Crystal	Symmetry	Case	Method	Result
NiAs-type CuSn	-	neutral point defect V_Cu, Cu-rich	r²SCAN	formation energy of the unrelaxed defect 0.63 eV; total moment difference (final − initial) 0.0 Bohr magnetons
MgHgZn2S4	I-42m	Mg on Zn's site, in the growth that favours it most	r2SCAN with HSE06 band edges	defect formation energy E^f for a mid-gap Fermi level 0.01 eV